First-principles data

Within vdW-DF-C09, a neutral Al interstitial in SrMg2Au4Al (R-3m) (32-atom cell) is found to have an electronic DOS in a window of about ±0.4 eV centered on the Fermi energy of 0.340 states/eV per atom.

The neutral Se vacancy in TaSnS3Se (P3m1, no. 156) (periodic cell with 24 atoms) was studied in DFT (LDA), where its electronic DOS in a window of about ±0.4 eV centered on the Fermi energy equals 0.264 states/eV per atom.

Within DFT-r2SCAN, Pt3In2Sb (Cmcm, no. 63) is found to have an electronic DOS in a window of about ±0.4 eV centered on the Fermi energy of 0.349 states/eV per atom.

Pb substituting for Sn in TaNbSn4 (I4/mcm) (1 in 16) was studied in PBEsol+SOC, where its electronic DOS in a window of about ±0.4 eV centered on the Fermi energy equals 0.596 states/eV per atom.

Ir2Rh3NiPt (P-1, no. 2) was studied in DFT-PBEsol, where its electronic DOS in a window of about ±0.4 eV centered on the Fermi energy equals 1.341 states/eV per atom and its ΔH_mix relative to Ir2Rh3Pt2 (C2/m) and Ir2Rh3Ni2 (C2/m) equals 0.081 meV/atom.

La5Pb3S (P63/mcm, no. 193) was studied in HSEsol, where its electronic DOS in a window of about ±0.4 eV centered on the Fermi energy equals 0.497 states/eV per atom.

Within DFT-r2SCAN, a Ti substitutional on Nb (7-fold site) in Nb3B4 (C2/m, no. 12) (1 of 15 replaced) is found to have an electronic DOS in a window of about ±0.4 eV centered on the Fermi energy of 0.278 states/eV per atom.

Within DFT-PBEsol, vanadium aluminum carbide MAX phase is found to have an electronic DOS in a window of about ±0.4 eV centered on the Fermi energy of 0.546 states/eV per atom.